First-principles data

| compound | symmetry | system | experimental value | functional | remark | result |
|---|---|---|---|---|---|---|
| Al<sub>7</sub>Ni | P-1 | neutral Al<sub>Ni</sub>, 32-atom cell | - | r2SCAN | - | mean density of states in a window of roughly ±0.4 eV centred on E<sub>F</sub> 0.392 states/eV per atom |
| rocksalt PbS | - | neutral S<sub>Pb</sub>, 32-atom cell | - | r2SCAN | - | net spin magnetisation per cell 2 Bohr magnetons; maximum site-projected spin moment 0.463 Bohr magnetons |
| ZrSeTe | P3m1 | sheet, 3 layers | - | LDA | - | vacuum work function 5.1 eV |
| (110)-oriented M-NbYO<sub>4</sub> surface | - | 4.8 Å film | - | HSE06@PBE | - | EA 1.6 eV |
| AlGaNAs | R3m | neutral v<sub>N</sub>, 28-atom cell, from the pure elements | - | r2SCAN+rVV10 | doubtful: it includes the strain energy of another functional's geometry | defect formation enthalpy ΔH<sub>f</sub> 1.5 eV |
| Hg<sub>3</sub>AsSe<sub>3</sub>SI | P6<sub>3</sub>mc | nanosheet, 3 layers | - | r2SCAN+D3(BJ) | - | avg. NN distance r<sub>NN</sub> 2.510 Å; thickness excluding van der Waals radii 13.51 Å; mean layer spacing 5.027 Å |
| PbBr<sub>2</sub> | P6<sub>3</sub>mc | neutral Br<sub>Pb</sub>, 24-atom cell | - | LDA | - | net spin magnetisation per cell 2.998 Bohr magnetons; maximum site-projected spin moment 0.826 Bohr magnetons |
| Rb2Pb2Cl3IBr2 | Pmm2 | - | - | PBEsol | - | electron effective mass m* 0.23 mₑ |
| BiNbLi<sub>2</sub>O<sub>6</sub> | R-3 | Ti<sub>Bi</sub>, 1 in 4 | - | PBE | - | substitutional energy -5.5 eV |
| Ti<sub>3</sub>F<sub>6</sub>Br<sub>4</sub>Cl<sub>2</sub> | C2/m | - | - | PBE+D3(BJ) | doubtful | mean clamped-ion dielectric constant 3.663 |
| Si2GeSn | P3m1 | Mg substituting for Sn, 25% Mg | - | r2SCAN | - | mean density of states in a window of roughly ±0.4 eV centred on E<sub>F</sub> 0.163 states/eV per atom |
| HfPtSi | Pnma | neutral Pt vacancy, 24-atom cell, from the pure elements | - | PBE | doubtful: it includes the strain energy of another functional's geometry | defect formation enthalpy ΔH<sub>f</sub> 2.7 eV |
| (10-10)-oriented MnCrSe<sub>2</sub> surface | P-3m1 | 6.6 Å film | - | PET-OMat-S (machine-learned potential) | not the ground state | γ<sub>surf</sub> 0.4 J/m^2 |
| (11-20)-oriented AlB2-type TiB<sub>2</sub> surface | - | 10.6 Å film | bulk TiB2 (P6/mmm): band gap 0 eV (a metal, no gap) | PBE | - | calculated band-gap energy 0.0 eV |
| TaSi | P6<sub>3</sub>/mmc | - | - | PBEsol | doubtful: it includes the strain energy of another functional's geometry | formation energy 0.3 eV per atom |
| (010)-oriented NiCoFe surface | Imm2 | 8.7 Å film | - | LDA | - | vacuum work function 5.1 eV |